At the r2SCAN+rVV10 on rescaled rev-vdW-DF2 geometries level, a single I dopant replacing a host atom 1.9 Å under the Pd(100) surface (remark: the same calculation in rev-vdW-DF2 missed its lab check on pure metals) shows a substitution energy (I taken from gaseous HI minus ½ H2, Pd returned to solid Pd) of 0.11 eV and a segregation energy (from the like site 3.9 Å deep, negative if this site is favored) of -0.18 eV.
At the rev-vdW-DF2 level, Sn in place of one Mo atom 5.2 Å below the Mo(111) surface (remark: this method missed its lab check on pure metals) shows a substitution energy (Sn taken from solid α-Sn, Mo returned to solid Mo) of 1.09 eV.
According to RPBE on rescaled rev-vdW-DF2 geometries, P in place of one Mo atom 2.4 Å below the Si-terminated hexagonal MoSi2(10-11) surface (P relaxes off the site) (remark: the same calculation in rev-vdW-DF2 missed its lab check on pure metals; metastable, as a structure with a displaced host atom lies lower) has a substitution energy (P taken from gaseous PH3 minus 3/2 H2, Mo returned to solid Mo) of 3.07 eV and a segregation energy (from the like site 4.6 Å deep, negative if this site is favored) of -1.29 eV.
At the rev-vdW-DF2 level, a single Al dopant replacing a host atom 2.5 Å under the Cu(110) surface (remark: this method missed its lab check on pure metals) shows a substitution energy (Al taken from solid Al, Cu returned to solid Cu) of -0.71 eV and a segregation energy (from the like site 3.7 Å deep, negative if this site is favored) of -0.04 eV.
According to rev-vdW-DF2, a single Si dopant replacing a host atom 4.3 Å under the Rh(111) surface (remark: this method missed its lab check on pure metals) has a substitution energy (Si taken from solid Si, Rh returned to solid Rh) of -1.13 eV.
At the rev-vdW-DF2 level, substitutional Ta at a top-layer Si site of the Si-terminated PtSi(011) surface (unit cell with b < a < c, Ta leaves the site during geometry optimization) (remark: this method missed its lab check on pure metals; a host atom moved far off its site) shows a substitution energy (Ta taken from solid Ta, Si returned to solid Si) of 2.46 eV and a segregation energy (from the like site 5.1 Å deep, negative if this site is favored) of 0.59 eV.
According to RPBE on rescaled rev-vdW-DF2 geometries, a single Ga dopant replacing a host atom 4.6 Å under the Ru(10-10) surface (remark: the same calculation in rev-vdW-DF2 missed its lab check on pure metals) has a substitution energy (Ga taken from gaseous GaH3 minus 3/2 H2, Ru returned to solid Ru) of -1.17 eV.
According to rev-vdW-DF2, the Ti5Si3(0001) slab with one B atom substituted at the Ti site 3.8 Å below its Si/Ti-terminated surface (B moves off-site on relaxation) (remark: this method missed its lab check on pure metals) has a substitution energy (B taken from gaseous BH3 minus 3/2 H2, Ti returned to solid Ti) of 1.85 eV.
At the BEEF-vdW on rescaled rev-vdW-DF2 geometries level, substitutional S at the Ru site 4.2 Å below the Ru/Si-terminated (110) surface of CsCl-type RuSi (remark: the same calculation in rev-vdW-DF2 missed its lab check on pure metals) shows a substitution energy (S taken from gaseous H2S minus H2, Ru returned to solid Ru) of 4.38 eV.
At the RPBE on rescaled rev-vdW-DF2 geometries level, a single S-for-Mo substitution 2.4 Å under the terminating Si plane of Mo3Si(110) (remark: the same calculation in rev-vdW-DF2 missed its lab check on pure metals) shows a substitution energy (S taken from gaseous H2S minus H2, Mo returned to solid Mo) of 2.39 eV and a segregation energy (from the like site 4.1 Å deep, negative if this site is favored) of 0.21 eV.
According to DFT-r2SCAN, an Ru atom occupying an Ta site in amorphous Ta39Al14N47 (avg. over sites) (remark: not checked against measurements; a learned potential made the glass) has a substitution energy (against bulk Ru and bulk Ta) of 1.87 eV.
At the RPBE on rescaled rev-vdW-DF2 geometries level, the NiSi(111) slab with one Pd atom substituted at the Si site 0.3 Å below its Ni/Si-terminated surface (unit cell with b < a < c, Pd leaves the site during geometry optimization) (remark: the same calculation in rev-vdW-DF2 missed its lab check on pure metals) shows a substitution energy (Pd taken from solid Pd, Si returned to solid Si) of 0.42 eV and a segregation energy (from the like site 4.9 Å deep, negative if this site is favored) of -0.79 eV.